Compound  System  Functional  Remark  Result
a-SiO₂ (4.1 OH/nm²)  reaction [C5H7O2]* + MoF6 → F* + [C5H7O2]MoF5* at a full inhibitor layer of acetylacetone (enol) (bound by Hacac → C5H7O2* + H*; 0.7 per nm²), 1.45 nm² cell  HSE06-D3(BJ)//r2SCAN+rVV10  not checked against measurements; an unconfirmed saddle; one patch of a glass that a learned potential made; the slab has a lower form  apparent barrier (transition state vs. separated reactants) 0.40 eV; E_TS − E_IS, with the adsorbed state as initial state (IS) 1.16 eV
bare Ru(0001)  reaction [C2H3O2]* + MoCl5 → Cl* + [C2H3O2]MoCl4* at a full inhibitor layer of acetic acid (bound by AcOH → C2H3O2* + ½ H2; 7.6 per nm²), 1.57 nm² cell  r2SCAN+rVV10  not checked against measurements  apparent barrier (transition state vs. separated reactants) 0.67 eV; ΔE, separated reactants → adsorbed products -0.23 eV